First-principles data

formula & case & functional & remark & result \\
\hline
isolated slab with 7 metal-atom layers built from bulk ferroelectric Pca21 HfO$_{2}$ in the (010) orientation & polar c axis, bare surfaces & LDA on r²SCAN+rVV10 geometries & not checked against measurements & surface energy σ (mean of both faces) 2.27 J/m²; total energy relative to the bulk m-phase (P21/c) 580.6 meV per cation; ΔE$_{bulk}$ of the parent phase relative to the m-phase (P21/c) 48.6 meV per cation; absolute vacuum-level difference between the two surfaces 0.18 eV \\
unsupported 8-cation-layer ZrO$_{2}$ (112) slab cleaved from the tetragonal P42/nmc phase & indexed with a = 3.6 Å, b = 3.6 Å, c = 5.2 Å, 1 × (O → 2 F) per 37 Å² surface cell on each side & r²SCAN on r²SCAN+rVV10 geometries & not checked against measurements; it may have no barrier to the lower form; only metastable & surface energy σ (mean of both faces, relative to the crystal and free HF and H2O at 0 K) 0.31 J/m²; E$_{form}$ referenced to monoclinic P21/c bulk and free molecular HF and H$_{2}$O at 0 K 168.3 meV per cation; oxygen-to-fluorine substitution energy of the bare film per O replaced by 2 F (reactant HF, byproduct H$_{2}$O, negative if favorable) -3.243 eV; absolute vacuum-level difference between the two surfaces 0.01 eV \\
a free-standing (-101) film of 8 cation layers cut from monoclinic (P21/c) Hf0.5Zr0.5O2 & Hf and Zr in alternate planes, 2×1 cell, bare & r²SCAN on r²SCAN+rVV10 geometries & not checked against measurements & surface energy σ (mean of both faces) 1.53 J/m²; total energy relative to the bulk m-phase (P21/c) 417.4 meV per cation; absolute vacuum-level difference between the two surfaces 0.00 eV \\